Relaxed structures from a DFT study of Sc on Hf's site next to W on Hf's site in HfO2 (P21/c)

They can include metastable forms and reference structures, such as a clean host or a free molecule. Learned potentials proposed many of the starting structures, and made any amorphous part.

A periodic cell (Hf46O96ScW, charge +1), relaxed in HSE06:
144
Lattice="-4.2463 10.3485 -5.2284 4.2463 10.3485 5.2284 11.134 -5.1742 -5.2284" pbc="T T T"
Hf 7.773 7.535 -8.913
O 6.175 6.455 -7.978
O 6.682 3.911 -7.748
O 6.682 9.106 -7.723
O 8.52 1.733 -7.031
O 3.411 6.887 -7.046
O 8.512 6.89 -7.039
Hf 5.13 2.821 -6.759
Hf -0.015 7.976 -6.752
Hf 5.143 7.952 -6.749
Hf 7.336 0.208 -6.318
Hf 2.223 5.394 -6.319
Sc 7.341 5.375 -6.347
Hf 2.232 10.568 -6.318
Hf 7.343 10.556 -6.308
O 9.048 -0.875 -6.024
O 3.941 4.307 -6.029
O -1.205 9.457 -6.012
O 3.936 9.468 -6.024
O 9.06 9.484 -6.032
O 9.142 4.354 -5.917
O 10.889 -3.847 -5.355
O 0.65 11.682 -5.353
O 5.765 1.323 -5.34
O 10.919 1.365 -5.341
O 10.849 6.445 -5.332
O 0.647 6.505 -5.345
O 5.858 6.511 -5.294
O 5.769 11.687 -5.338
O 10.89 11.673 -5.34
O 6.254 3.825 -5.108
O 1.121 9.026 -5.099
O 6.249 9.029 -5.108
O 11.291 3.914 -5.003
O 8.104 0.926 -4.451
O 2.975 11.251 -4.455
O 2.977 6.07 -4.442
O -2.166 11.234 -4.443
O 8.084 11.214 -4.422
O 8.276 5.998 -4.343
Hf 4.695 4.965 -4.155
Hf 9.795 -0.215 -4.136
W 9.756 4.924 -4.145
Hf -0.458 10.139 -4.14
Hf 4.667 10.131 -4.144
Hf 9.804 10.127 -4.149
Hf 9.811 15.315 -4.126
Hf 6.847 2.354 -3.733
Hf 12.044 2.357 -3.683
Hf 1.779 7.542 -3.7
Hf 12.027 7.54 -3.726
Hf 6.883 7.564 -3.687
Hf 1.773 12.73 -3.709
Hf 6.914 12.718 -3.685
Hf 12.016 12.733 -3.698
O 8.673 3.571 -3.479
O 8.608 -1.686 -3.401
O 3.495 3.474 -3.412
O 8.619 8.613 -3.43
O -1.654 8.669 -3.373
O 3.481 8.655 -3.394
O -1.645 13.815 -3.409
O 3.491 13.824 -3.413
O 8.611 13.819 -3.408
O 10.413 6.301 -2.859
O 5.336 1.259 -2.744
O 10.445 1.275 -2.728
O 0.194 6.436 -2.727
O 5.328 6.425 -2.717
O 0.208 11.607 -2.731
O 5.334 11.592 -2.724
O 10.468 11.583 -2.725
O 5.34 16.781 -2.745
O 5.798 -1.252 -2.491
O 0.665 3.917 -2.497
O 5.825 3.913 -2.508
O 10.862 3.945 -2.543
O 0.673 9.085 -2.457
O 5.823 9.066 -2.511
O 10.916 9.051 -2.498
O 0.678 14.267 -2.507
O 5.807 14.265 -2.502
O 7.665 1.733 -1.865
O 2.527 1.702 -1.83
O 12.753 1.729 -1.808
O 2.52 6.869 -1.821
O 7.644 6.872 -1.831
O 12.718 6.89 -1.832
O 2.526 12.048 -1.833
O 7.655 12.055 -1.813
O 2.522 17.218 -1.826
Hf -0.905 2.799 -1.529
Hf 4.228 2.809 -1.531
Hf 9.376 2.779 -1.489
Hf -0.895 7.96 -1.533
Hf 4.227 7.967 -1.521
Hf 9.331 7.989 -1.524
Hf -0.928 13.131 -1.54
Hf 4.238 13.157 -1.529
Hf 1.333 0.219 -1.09
Hf 1.334 5.38 -1.083
Hf 6.457 5.384 -1.083
Hf 11.601 5.376 -1.075
Hf 1.343 10.582 -1.096
Hf 6.456 10.571 -1.089
Hf 1.33 15.733 -1.088
O 3.044 4.289 -0.789
O 8.18 4.284 -0.814
O 13.293 4.291 -0.791
O 3.018 9.443 -0.778
O 8.169 9.455 -0.798
O 3.041 14.635 -0.791
O 10.023 6.507 -0.163
O 4.889 6.503 -0.107
O 4.887 11.68 -0.119
O 0.222 3.848 0.117
O 5.366 3.848 0.108
O 10.499 3.836 0.105
O 5.356 9.02 0.106
O 10.488 9.027 0.121
O 0.232 14.165 0.106
O 5.367 14.196 0.113
O 0.236 19.365 0.104
O 2.08 6.052 0.805
O 7.217 6.059 0.784
O 12.324 6.052 0.792
O 2.087 11.247 0.773
O 7.204 11.226 0.788
O 2.077 16.408 0.799
Hf 3.796 4.954 1.095
Hf 8.922 4.962 1.079
Hf 3.795 10.135 1.085
Hf 8.91 10.125 1.093
Hf 3.786 15.307 1.084
Hf 6.017 7.543 1.528
Hf 11.158 7.553 1.528
Hf 6.024 12.725 1.524
O 7.728 8.641 1.822
O 2.59 8.66 1.833
O 2.593 13.812 1.816
O 4.44 6.435 2.504
O 4.442 11.61 2.496
O 4.922 9.093 2.722
Hf 3.36 7.979 3.707

A periodic cell (Hf46O96ScW, net moment 1 μB), relaxed in HSE06:
144
Lattice="-4.2463 10.3485 -5.2284 4.2463 10.3485 5.2284 11.134 -5.1742 -5.2284" pbc="T T T"
Hf 7.774 7.531 -8.911
O 6.173 6.46 -7.984
O 6.677 3.913 -7.747
O 6.684 9.105 -7.724
O 8.519 6.885 -7.05
O 8.522 1.716 -7.042
O 3.407 6.884 -7.043
Hf 5.131 2.825 -6.758
Hf -0.015 7.976 -6.751
Hf 5.144 7.949 -6.748
Hf 7.337 0.211 -6.319
Hf 2.217 5.394 -6.314
Sc 7.354 5.376 -6.317
Hf 2.233 10.568 -6.318
Hf 7.34 10.564 -6.312
O 9.05 -0.88 -6.019
O 3.929 4.302 -6.025
O -1.205 9.458 -6.012
O 3.937 9.466 -6.024
O 9.055 9.481 -6.027
O 9.098 4.299 -5.928
O 10.895 -3.847 -5.357
O 5.772 1.325 -5.344
O 10.911 1.351 -5.342
O 0.642 6.506 -5.341
O 5.827 6.509 -5.302
O 10.86 6.458 -5.327
O 0.649 11.68 -5.349
O 5.769 11.685 -5.343
O 10.891 11.681 -5.343
O 6.237 3.825 -5.104
O 1.119 9.023 -5.104
O 6.255 9.024 -5.11
O 8.101 0.909 -4.445
O 2.969 6.065 -4.438
O 8.252 6.068 -4.37
O -2.162 11.235 -4.445
O 2.971 11.241 -4.445
O 8.09 11.234 -4.434
W 9.761 4.925 -4.168
Hf 4.694 4.967 -4.154
Hf 9.799 -0.218 -4.135
Hf -0.456 10.136 -4.139
Hf 4.676 10.127 -4.144
Hf 9.802 10.134 -4.144
Hf 9.804 15.319 -4.129
Hf 6.877 2.368 -3.728
Hf 12.034 2.371 -3.695
Hf 1.775 7.542 -3.698
Hf 6.913 7.544 -3.701
Hf 12.003 7.523 -3.71
Hf 1.772 12.724 -3.703
Hf 6.909 12.721 -3.693
Hf 12.013 12.737 -3.695
O 8.608 -1.689 -3.399
O 3.493 3.476 -3.408
O 8.673 3.517 -3.449
O 3.483 8.65 -3.401
O -1.653 8.665 -3.38
O 8.605 8.66 -3.405
O -1.645 13.82 -3.407
O 3.487 13.819 -3.411
O 8.602 13.83 -3.406
O 10.397 6.396 -2.774
O 5.341 1.263 -2.741
O 10.452 1.272 -2.73
O 0.198 6.429 -2.727
O 5.332 6.428 -2.721
O 0.205 11.604 -2.727
O 5.332 11.6 -2.729
O 10.46 11.596 -2.727
O 5.333 16.782 -2.732
O 10.886 3.954 -2.55
O 5.799 -1.251 -2.492
O 0.669 3.914 -2.497
O 5.822 3.918 -2.503
O 0.675 9.084 -2.475
O 5.815 9.08 -2.507
O 10.927 9.075 -2.497
O 0.676 14.265 -2.502
O 5.802 14.268 -2.502
O 2.529 1.702 -1.829
O 7.661 1.728 -1.846
O 12.757 1.727 -1.816
O 2.522 6.873 -1.82
O 7.637 6.886 -1.816
O 12.743 6.882 -1.828
O 2.522 12.048 -1.825
O 7.655 12.056 -1.82
O 2.519 17.222 -1.822
Hf -0.903 2.801 -1.531
Hf 4.235 2.807 -1.532
Hf 9.37 2.8 -1.511
Hf -0.899 7.968 -1.524
Hf 4.235 7.973 -1.528
Hf 9.351 7.974 -1.53
Hf -0.928 13.132 -1.533
Hf 4.234 13.152 -1.529
Hf 1.334 0.22 -1.09
Hf 1.333 5.383 -1.084
Hf 6.457 5.39 -1.084
Hf 11.58 5.39 -1.091
Hf 1.332 10.571 -1.084
Hf 6.466 10.567 -1.093
Hf 1.326 15.734 -1.085
O 3.045 4.29 -0.791
O 8.174 4.291 -0.803
O 13.287 4.296 -0.797
O 3.03 9.452 -0.786
O 8.172 9.462 -0.789
O 3.04 14.637 -0.793
O 4.888 6.505 -0.109
O 10.014 6.506 -0.127
O 4.892 11.679 -0.12
O 0.228 3.846 0.118
O 5.364 3.846 0.113
O 10.494 3.841 0.101
O 5.361 9.019 0.11
O 10.492 9.021 0.119
O 0.227 14.169 0.113
O 5.361 14.195 0.115
O 0.233 19.371 0.105
O 0.188 9.061 0.168
O 2.08 6.056 0.8
O 7.21 6.056 0.795
O 12.324 6.06 0.788
O 2.087 11.242 0.78
O 7.208 11.231 0.79
O 2.074 16.409 0.797
Hf 3.793 4.955 1.094
Hf 8.92 4.963 1.084
Hf 3.796 10.136 1.082
Hf 8.916 10.128 1.088
Hf 3.778 15.303 1.088
Hf 6.017 7.545 1.53
Hf 11.156 7.551 1.532
Hf 6.026 12.725 1.524
O 7.728 8.644 1.825
O 2.6 8.653 1.823
O 2.589 13.812 1.82
O 4.442 6.433 2.503
O 4.449 11.608 2.493
O 4.922 9.094 2.724
Hf 3.351 7.986 3.705

A periodic cell (Hf46O96ScW, charge -1, net moment 2 μB), relaxed in HSE06:
144
Lattice="-4.2463 10.3485 -5.2284 4.2463 10.3485 5.2284 11.134 -5.1742 -5.2284" pbc="T T T"
Hf 7.775 7.525 -8.906
O 6.173 6.46 -7.987
O 6.673 3.907 -7.745
O 6.685 9.102 -7.725
O 8.524 6.884 -7.051
O 8.526 1.706 -7.043
O 3.399 6.882 -7.041
Hf 5.13 2.821 -6.756
Hf -0.014 7.976 -6.754
Hf 5.144 7.944 -6.748
Hf 7.339 0.212 -6.316
Hf 2.214 5.391 -6.312
Sc 7.369 5.368 -6.279
Hf 2.228 10.562 -6.315
Hf 7.334 10.571 -6.316
O 9.054 -0.886 -6.02
O 3.916 4.294 -6.025
O -1.203 9.459 -6.014
O 3.936 9.461 -6.024
O 9.056 9.484 -6.027
O 9.092 4.27 -5.937
O 10.9 -3.85 -5.355
O 5.771 1.318 -5.352
O 10.898 1.334 -5.341
O 0.638 6.506 -5.341
O 5.781 6.506 -5.314
O 10.875 6.484 -5.324
O 0.647 11.677 -5.343
O 5.768 11.684 -5.349
O 10.893 11.684 -5.343
O 6.217 3.816 -5.105
O 1.118 9.016 -5.111
O 6.26 9.017 -5.115
O 8.086 0.875 -4.435
O 8.159 6.044 -4.378
O 2.958 6.053 -4.433
O -2.16 11.231 -4.443
O 2.963 11.225 -4.431
O 8.088 11.235 -4.435
Hf 4.694 4.964 -4.155
W 9.815 4.958 -4.181
Hf 9.798 -0.222 -4.135
Hf -0.454 10.131 -4.137
Hf 4.683 10.125 -4.148
Hf 9.8 10.132 -4.141
Hf 9.806 15.316 -4.125
Hf 6.914 2.388 -3.713
Hf 12.02 2.382 -3.709
Hf 1.775 7.541 -3.698
Hf 6.925 7.514 -3.716
Hf 12.008 7.525 -3.699
Hf 1.773 12.719 -3.698
Hf 6.903 12.723 -3.705
Hf 12.014 12.738 -3.689
O 8.609 -1.702 -3.402
O 3.487 3.472 -3.408
O 8.613 3.477 -3.408
O 3.488 8.639 -3.41
O -1.649 8.658 -3.384
O 8.615 8.651 -3.407
O -1.643 13.819 -3.408
O 3.485 13.816 -3.409
O 8.598 13.83 -3.409
O 5.335 1.259 -2.732
O 10.455 1.265 -2.734
O 0.205 6.423 -2.727
O 5.33 6.428 -2.721
O 10.436 6.429 -2.72
O 0.204 11.601 -2.723
O 5.329 11.607 -2.734
O 10.456 11.598 -2.731
O 5.327 16.781 -2.726
O 10.916 3.95 -2.557
O 5.802 -1.254 -2.495
O 0.676 3.913 -2.496
O 5.803 3.92 -2.493
O 0.68 9.088 -2.498
O 5.808 9.093 -2.505
O 10.933 9.086 -2.495
O 0.675 14.264 -2.498
O 5.8 14.269 -2.505
O 2.527 1.701 -1.826
O 7.651 1.712 -1.818
O 12.761 1.725 -1.818
O 2.522 6.88 -1.815
O 7.633 6.895 -1.803
O 12.772 6.875 -1.823
O 2.52 12.057 -1.819
O 7.65 12.057 -1.826
O 2.517 17.226 -1.818
Hf -0.894 2.801 -1.527
Hf 4.238 2.802 -1.532
Hf 9.35 2.823 -1.55
Hf -0.896 7.981 -1.51
Hf 4.243 7.976 -1.533
Hf 9.357 7.968 -1.529
Hf -0.927 13.135 -1.528
Hf 4.232 13.15 -1.529
Hf 1.334 0.217 -1.089
Hf 1.334 5.386 -1.082
Hf 6.457 5.392 -1.086
Hf 11.578 5.393 -1.094
Hf 1.331 10.559 -1.082
Hf 6.47 10.566 -1.097
Hf 1.324 15.735 -1.083
O 3.046 4.291 -0.792
O 8.164 4.295 -0.785
O 13.294 4.297 -0.799
O 3.054 9.471 -0.802
O 8.177 9.47 -0.793
O 3.042 14.642 -0.795
O 4.888 6.506 -0.11
O 10.009 6.503 -0.11
O 4.896 11.679 -0.122
O 0.234 3.841 0.118
O 5.362 3.843 0.118
O 10.492 3.846 0.094
O 0.276 9.028 0.11
O 5.368 9.017 0.113
O 10.492 9.012 0.118
O 0.232 14.181 0.119
O 5.358 14.192 0.115
O 0.237 19.371 0.108
O 2.078 6.056 0.798
O 7.205 6.054 0.803
O 12.325 6.057 0.79
O 2.092 11.239 0.784
O 7.21 11.23 0.792
O 2.075 16.408 0.798
Hf 3.79 4.955 1.093
Hf 8.92 4.961 1.085
Hf 3.796 10.134 1.08
Hf 8.927 10.138 1.085
Hf 3.78 15.305 1.091
Hf 6.019 7.546 1.53
Hf 11.154 7.547 1.533
Hf 6.027 12.723 1.524
O 2.612 8.643 1.814
O 7.732 8.645 1.822
O 2.597 13.814 1.822
O 4.445 6.431 2.502
O 4.453 11.605 2.492
O 4.926 9.093 2.727
Hf 3.347 7.985 3.702

A periodic cell (Hf46O96ScW, charge +1), relaxed in DD-r2SCAN (22% exact exchange):
144
Lattice="-4.2408 10.328 -5.2028 4.2408 10.328 5.2028 11.0645 -5.164 -5.2028" pbc="T T T"
Hf 7.707 7.523 -8.868
O 6.116 6.44 -7.933
O 6.631 3.905 -7.714
O 6.633 9.091 -7.69
O 8.443 1.75 -6.978
O 3.359 6.893 -6.993
O 8.435 6.897 -6.984
Hf 5.087 2.812 -6.725
Hf 5.098 7.935 -6.714
Hf -0.033 7.957 -6.718
Hf 7.28 0.206 -6.287
Hf 2.192 5.381 -6.287
Sc 7.282 5.36 -6.314
Hf 2.2 10.544 -6.286
Hf 7.287 10.534 -6.277
O 9.001 -0.852 -6.012
O 3.918 4.319 -6.016
O -1.203 9.457 -5.999
O 3.913 9.469 -6.011
O 9.014 9.489 -6.022
O 9.089 4.36 -5.898
O 10.814 -3.837 -5.322
O 5.715 1.323 -5.309
O 10.843 1.363 -5.309
O 10.768 6.431 -5.294
O 0.621 6.495 -5.312
O 5.804 6.5 -5.263
O 0.624 11.661 -5.319
O 5.719 11.666 -5.306
O 10.815 11.653 -5.308
O 6.215 3.817 -5.087
O 1.107 9.007 -5.078
O 6.21 9.009 -5.087
O 11.229 3.903 -4.987
O 8.04 0.907 -4.412
O 2.935 6.038 -4.402
O -2.182 11.194 -4.403
O 2.933 11.209 -4.414
O 8.017 11.171 -4.381
O 8.207 5.969 -4.302
Hf 9.738 -0.211 -4.115
W 9.698 4.918 -4.122
Hf 4.661 4.959 -4.134
Hf -0.466 10.123 -4.119
Hf 4.634 10.114 -4.122
Hf 9.745 10.112 -4.127
Hf 9.752 15.288 -4.105
Hf 6.803 2.355 -3.713
Hf 11.973 2.356 -3.666
Hf 1.757 7.531 -3.681
Hf 11.956 7.53 -3.704
Hf 6.839 7.552 -3.671
Hf 1.751 12.709 -3.688
Hf 6.867 12.696 -3.667
Hf 11.945 12.712 -3.679
O 8.631 3.545 -3.475
O 8.569 -1.701 -3.401
O 3.482 3.448 -3.412
O -1.644 8.634 -3.371
O 3.468 8.618 -3.394
O 8.583 8.575 -3.432
O -1.632 13.767 -3.408
O 3.477 13.777 -3.412
O 8.573 13.771 -3.41
O 10.344 6.292 -2.832
O 5.297 1.256 -2.723
O 10.379 1.272 -2.71
O 0.178 6.421 -2.707
O 5.289 6.411 -2.699
O 0.192 11.582 -2.709
O 5.292 11.568 -2.704
O 10.402 11.56 -2.706
O 5.298 16.747 -2.724
O 5.769 -1.247 -2.484
O 0.661 3.911 -2.489
O 5.795 3.909 -2.499
O 10.807 3.944 -2.538
O 10.862 9.038 -2.491
O 5.793 9.053 -2.502
O 0.673 14.241 -2.498
O 5.778 14.24 -2.495
O 0.669 9.069 -2.449
O 2.495 1.718 -1.803
O 7.61 1.746 -1.838
O 12.668 1.75 -1.779
O 2.489 6.875 -1.792
O 7.589 6.879 -1.804
O 12.636 6.898 -1.804
O 2.493 12.044 -1.802
O 7.598 12.052 -1.786
O 2.49 17.204 -1.799
Hf -0.903 2.791 -1.52
Hf 4.205 2.8 -1.521
Hf 9.326 2.773 -1.481
Hf -0.895 7.943 -1.523
Hf 4.204 7.949 -1.512
Hf 9.285 7.969 -1.517
Hf -0.928 13.102 -1.53
Hf 4.214 13.128 -1.52
Hf 1.322 0.216 -1.084
Hf 1.322 5.366 -1.077
Hf 6.42 5.371 -1.077
Hf 11.539 5.364 -1.069
Hf 6.421 10.547 -1.084
Hf 1.33 10.557 -1.087
Hf 1.318 15.699 -1.082
O 3.04 4.301 -0.802
O 8.151 4.295 -0.825
O 13.241 4.305 -0.807
O 3.016 9.445 -0.791
O 8.142 9.456 -0.812
O 3.038 14.626 -0.803
O 9.967 6.496 -0.154
O 4.858 6.492 -0.101
O 4.857 11.659 -0.112
O 0.229 3.838 0.113
O 5.346 3.838 0.104
O 10.455 3.827 0.099
O 5.338 9 0.102
O 10.444 9.008 0.115
O 0.237 14.134 0.101
O 5.347 14.166 0.108
O 0.241 19.325 0.1
O 2.057 6.019 0.821
O 7.169 6.028 0.799
O 12.252 6.021 0.807
O 2.062 11.204 0.79
O 7.158 11.185 0.802
O 2.055 16.356 0.814
Hf 3.781 4.947 1.092
Hf 8.883 4.956 1.076
Hf 3.782 10.119 1.081
Hf 8.872 10.109 1.088
Hf 3.773 15.281 1.08
Hf 5.991 7.532 1.521
Hf 11.106 7.542 1.521
Hf 5.998 12.704 1.517
O 2.597 8.622 1.806
O 7.709 8.605 1.796
O 2.6 13.765 1.791
O 4.419 6.421 2.498
O 4.421 11.585 2.49
O 4.911 9.077 2.705
Hf 3.356 7.961 3.69

A periodic cell (Hf46O96ScW, net moment 1 μB), relaxed in DD-r2SCAN (22% exact exchange):
144
Lattice="-4.2408 10.328 -5.2028 4.2408 10.328 5.2028 11.0645 -5.164 -5.2028" pbc="T T T"
Hf 7.709 7.519 -8.867
O 6.114 6.444 -7.938
O 6.627 3.905 -7.714
O 6.635 9.088 -7.69
O 8.447 1.73 -6.992
O 3.355 6.89 -6.99
O 8.443 6.891 -6.998
Hf 5.088 2.816 -6.724
Hf 5.099 7.931 -6.713
Hf -0.033 7.957 -6.718
Hf 7.282 0.207 -6.288
Hf 2.186 5.38 -6.282
Sc 7.294 5.362 -6.287
Hf 2.201 10.543 -6.286
Hf 7.284 10.54 -6.281
O 9.002 -0.859 -6.007
O 3.906 4.313 -6.013
O -1.203 9.458 -6
O 3.913 9.466 -6.01
O 9.009 9.483 -6.016
O 9.044 4.303 -5.914
O 10.819 -3.837 -5.324
O 5.722 1.325 -5.312
O 10.835 1.349 -5.31
O 10.784 6.447 -5.295
O 0.616 6.495 -5.309
O 5.775 6.499 -5.271
O 0.624 11.659 -5.317
O 5.719 11.663 -5.311
O 10.816 11.66 -5.311
O 6.2 3.817 -5.083
O 1.105 9.003 -5.084
O 6.215 9.005 -5.089
O 8.036 0.889 -4.406
O 2.927 6.032 -4.398
O -2.178 11.194 -4.406
O 2.929 11.199 -4.405
O 8.023 11.192 -4.394
O 8.187 6.043 -4.334
Hf 9.741 -0.215 -4.114
W 9.702 4.918 -4.149
Hf 4.66 4.96 -4.133
Hf -0.464 10.119 -4.118
Hf 4.642 10.111 -4.123
Hf 9.743 10.117 -4.122
Hf 9.745 15.291 -4.108
Hf 6.833 2.367 -3.709
Hf 11.963 2.369 -3.677
Hf 1.754 7.53 -3.68
Hf 6.865 7.534 -3.683
Hf 11.933 7.512 -3.69
Hf 1.751 12.703 -3.684
Hf 6.862 12.699 -3.675
Hf 11.942 12.715 -3.678
O 8.569 -1.705 -3.399
O 3.479 3.449 -3.409
O 8.632 3.49 -3.446
O -1.642 8.629 -3.38
O 3.469 8.613 -3.401
O 8.567 8.623 -3.405
O -1.632 13.771 -3.408
O 3.474 13.772 -3.41
O 8.564 13.782 -3.407
O 10.333 6.381 -2.753
O 5.301 1.259 -2.722
O 10.387 1.266 -2.711
O 0.183 6.413 -2.708
O 5.292 6.413 -2.702
O 0.19 11.579 -2.708
O 5.291 11.575 -2.709
O 10.394 11.571 -2.709
O 5.293 16.746 -2.713
O 5.77 -1.247 -2.484
O 0.665 3.908 -2.489
O 5.793 3.912 -2.494
O 10.833 3.947 -2.541
O 0.67 9.068 -2.467
O 5.785 9.065 -2.499
O 10.872 9.059 -2.49
O 0.671 14.239 -2.494
O 5.773 14.242 -2.494
O 2.498 1.718 -1.802
O 7.606 1.741 -1.82
O 12.674 1.745 -1.788
O 2.49 6.879 -1.792
O 7.581 6.891 -1.79
O 12.661 6.888 -1.8
O 2.49 12.044 -1.797
O 7.598 12.052 -1.792
O 2.487 17.207 -1.795
Hf -0.902 2.792 -1.522
Hf 4.212 2.798 -1.523
Hf 9.321 2.792 -1.502
Hf -0.899 7.949 -1.516
Hf 4.211 7.954 -1.519
Hf 9.303 7.955 -1.522
Hf -0.926 13.103 -1.524
Hf 4.21 13.123 -1.52
Hf 1.322 0.216 -1.085
Hf 1.322 5.368 -1.078
Hf 6.421 5.376 -1.078
Hf 11.518 5.376 -1.086
Hf 1.321 10.546 -1.078
Hf 6.43 10.543 -1.086
Hf 1.315 15.7 -1.08
O 3.042 4.301 -0.804
O 8.145 4.301 -0.814
O 13.234 4.308 -0.811
O 3.027 9.454 -0.799
O 8.144 9.463 -0.803
O 3.037 14.627 -0.805
O 4.857 6.494 -0.103
O 9.958 6.495 -0.12
O 4.861 11.658 -0.114
O 0.234 3.836 0.113
O 5.345 3.836 0.108
O 10.45 3.832 0.097
O 5.342 8.999 0.105
O 10.448 9.001 0.114
O 0.233 14.139 0.108
O 5.342 14.164 0.11
O 0.239 19.33 0.1
O 0.194 9.039 0.162
O 2.057 6.023 0.815
O 7.163 6.024 0.809
O 12.252 6.028 0.802
O 2.065 11.199 0.796
O 7.161 11.189 0.805
O 2.052 16.357 0.811
Hf 3.778 4.948 1.09
Hf 8.882 4.956 1.081
Hf 3.782 10.119 1.078
Hf 8.878 10.112 1.084
Hf 3.765 15.276 1.084
Hf 5.99 7.533 1.522
Hf 11.104 7.539 1.525
Hf 5.999 12.703 1.517
O 2.607 8.615 1.796
O 7.71 8.607 1.798
O 2.596 13.765 1.795
O 4.421 6.419 2.496
O 4.427 11.583 2.487
O 4.912 9.078 2.707
Hf 3.347 7.967 3.688

A periodic cell (Hf46O96ScW, charge -1, net moment 2 μB), relaxed in DD-r2SCAN (22% exact exchange):
144
Lattice="-4.2408 10.328 -5.2028 4.2408 10.328 5.2028 11.0645 -5.164 -5.2028" pbc="T T T"
Hf 7.71 7.514 -8.862
O 6.115 6.443 -7.941
O 6.623 3.9 -7.711
O 6.635 9.086 -7.691
O 8.451 1.72 -6.992
O 3.347 6.889 -6.988
O 8.449 6.891 -6.999
Hf 5.086 2.813 -6.722
Hf 5.098 7.927 -6.714
Hf -0.032 7.957 -6.721
Hf 7.283 0.209 -6.286
Hf 2.182 5.378 -6.281
Sc 7.309 5.355 -6.25
Hf 2.196 10.539 -6.284
Hf 7.279 10.547 -6.286
O 9.006 -0.863 -6.008
O 3.893 4.305 -6.014
O -1.201 9.461 -6.003
O 3.912 9.462 -6.011
O 9.009 9.486 -6.016
O 9.039 4.276 -5.923
O 10.825 -3.839 -5.322
O 5.721 1.319 -5.32
O 10.822 1.333 -5.309
O 0.612 6.495 -5.31
O 5.726 6.497 -5.283
O 10.804 6.478 -5.294
O 0.621 11.657 -5.312
O 5.717 11.663 -5.317
O 10.817 11.665 -5.311
O 6.178 3.809 -5.084
O 1.104 8.996 -5.09
O 6.22 8.998 -5.094
O 8.02 0.855 -4.395
O 2.915 6.021 -4.393
O -2.176 11.191 -4.404
O 2.921 11.184 -4.391
O 8.021 11.193 -4.395
O 8.088 6.018 -4.342
W 9.754 4.949 -4.16
Hf 9.74 -0.218 -4.114
Hf 4.659 4.958 -4.134
Hf -0.462 10.116 -4.117
Hf 4.649 10.109 -4.127
Hf 9.741 10.116 -4.12
Hf 9.747 15.289 -4.104
Hf 6.866 2.386 -3.695
Hf 11.949 2.38 -3.689
Hf 1.753 7.53 -3.68
Hf 6.877 7.504 -3.698
Hf 11.938 7.516 -3.681
Hf 1.751 12.698 -3.68
Hf 6.856 12.701 -3.686
Hf 11.943 12.716 -3.671
O 8.571 -1.718 -3.404
O 3.473 3.446 -3.408
O 8.572 3.451 -3.406
O -1.637 8.623 -3.385
O 3.475 8.603 -3.41
O 8.576 8.616 -3.407
O -1.63 13.772 -3.409
O 3.472 13.769 -3.409
O 8.56 13.782 -3.411
O 5.294 1.255 -2.713
O 10.39 1.261 -2.715
O 0.189 6.41 -2.709
O 5.29 6.413 -2.702
O 10.373 6.415 -2.705
O 0.189 11.577 -2.705
O 5.288 11.582 -2.715
O 10.39 11.574 -2.712
O 5.286 16.746 -2.708
O 5.773 -1.249 -2.488
O 0.672 3.908 -2.489
O 5.773 3.915 -2.485
O 10.861 3.943 -2.545
O 0.675 9.073 -2.49
O 5.779 9.077 -2.497
O 10.879 9.071 -2.488
O 0.671 14.239 -2.49
O 5.771 14.243 -2.497
O 2.494 1.719 -1.799
O 7.593 1.728 -1.791
O 12.679 1.743 -1.79
O 2.489 6.887 -1.788
O 7.577 6.901 -1.777
O 12.689 6.883 -1.796
O 2.488 12.054 -1.792
O 7.592 12.054 -1.798
O 2.486 17.213 -1.792
Hf -0.893 2.793 -1.519
Hf 4.214 2.794 -1.524
Hf 9.302 2.813 -1.54
Hf -0.895 7.963 -1.503
Hf 4.218 7.958 -1.525
Hf 9.308 7.95 -1.522
Hf -0.924 13.107 -1.519
Hf 4.208 13.121 -1.521
Hf 1.322 0.214 -1.083
Hf 1.322 5.372 -1.077
Hf 6.421 5.378 -1.081
Hf 11.517 5.379 -1.089
Hf 1.319 10.537 -1.076
Hf 6.433 10.542 -1.091
Hf 1.313 15.702 -1.077
O 3.043 4.303 -0.806
O 8.135 4.306 -0.797
O 13.241 4.31 -0.813
O 3.051 9.473 -0.815
O 8.149 9.472 -0.807
O 3.039 14.634 -0.808
O 4.857 6.496 -0.104
O 9.954 6.493 -0.105
O 4.865 11.659 -0.115
O 0.24 3.831 0.114
O 5.342 3.834 0.113
O 10.447 3.837 0.091
O 0.281 9.008 0.106
O 5.349 8.998 0.107
O 10.447 8.992 0.112
O 0.238 14.153 0.114
O 5.338 14.163 0.11
O 0.243 19.331 0.102
O 2.056 6.024 0.813
O 7.157 6.022 0.817
O 12.253 6.025 0.804
O 2.071 11.198 0.799
O 7.162 11.188 0.806
O 2.054 16.357 0.811
Hf 3.776 4.949 1.088
Hf 8.88 4.954 1.081
Hf 3.783 10.118 1.075
Hf 8.887 10.121 1.08
Hf 3.767 15.279 1.086
Hf 5.992 7.535 1.522
Hf 11.102 7.535 1.525
Hf 6 12.702 1.517
O 2.619 8.606 1.788
O 7.713 8.608 1.795
O 2.604 13.769 1.796
O 4.424 6.417 2.495
O 4.431 11.581 2.486
O 4.916 9.078 2.709
Hf 3.343 7.966 3.685
